α-cristobalite SiO2(101) with 4.9 single silanols per nm², C atom (in a molecule with no bond to the surface; bonded to 2 C and N) of intact adsorbed aniline, coverage 0.61 per nm²
functional: r2SCAN ΔSCF on r2SCAN+rVV10 geometries
remark: its lab check passed, but had no case like this
core-level C 1s binding energy (from the vacuum level of the adsorbate-free surface, calibrated to one measured line): 291.54 eV